r2SCAN predicts that rubidium aluminum tungstate (RbAlW2O8) [P-3m1] has a ΔEf of -2.56 eV atom⁻¹.
r²SCAN+rVV10 predicts that ZrTiSi [I4/mmm] has a ΔEf of -0.84 eV atom⁻¹.
r2SCAN predicts that InNa4O8Y3 [C2] has a ΔEf of -2.74 eV atom⁻¹.
r2SCAN predicts that B2CeRh3 [P6/mmm] has a ΔEf of -0.76 eV atom⁻¹.
r2SCAN gives BaPtAl [P213] a ΔEf of -0.92 eV atom⁻¹.
r2SCAN predicts that Lu2Be2SiO7 [P-421m] has a ΔEf of -3.41 eV atom⁻¹.
r2SCAN gives BiSn2U [P4/mmm] a ΔEf of -0.18 eV atom⁻¹.
r²SCAN+rVV10 gives SiTc2W [Fm-3m] a ΔEf of -0.33 eV atom⁻¹.
r²SCAN+rVV10 predicts that SnICl [Pnma] has a ΔEf of -0.89 eV atom⁻¹.
r²SCAN+rVV10 gives K2PbPt [Cmcm] a ΔEf of -0.14 eV atom⁻¹.
r2SCAN gives B2SmTc2 [Fddd] a ΔEf of -0.36 eV atom⁻¹.
r²SCAN+rVV10 predicts that HgSe4Y2 [P2/c] has a ΔEf of -1.61 eV atom⁻¹.
r2SCAN gives VNiPt7 [P312] a ΔEf of -0.27 eV atom⁻¹.
r2SCAN gives Y2ZnO3S [P63mc] a ΔEf of -2.98 eV atom⁻¹.
r2SCAN predicts that BaF6HgSr [P3m1] has a ΔEf of -3.32 eV atom⁻¹.
r2SCAN predicts that HMg2N [Pmmn] has a ΔEf of -0.67 eV atom⁻¹.
r2SCAN gives Be15CdS16 [I-43m] a ΔEf of -1.18 eV atom⁻¹.
LDA predicts that NdPt2Sn [P63/mmc] has a ΔEf of -0.94 eV atom⁻¹.
r2SCAN gives O2RbTl [R-3m] a ΔEf of -1.12 eV atom⁻¹.
r2SCAN predicts that ScAl3O6 [R-3] has a ΔEf of -3.39 eV atom⁻¹.
r²SCAN+rVV10 predicts that ClNaO4Te2 [P4/mmm] has a ΔEf of -1.27 eV atom⁻¹.
r2SCAN predicts that AlBMgO4 [Pnma] has a ΔEf of -2.98 eV atom⁻¹.
r2SCAN predicts that F2S2Zn3 [Cm] has a ΔEf of -1.55 eV atom⁻¹.
r²SCAN+rVV10 predicts that Ag2Te4W [I-42m] has a ΔEf of 0.03 eV atom⁻¹.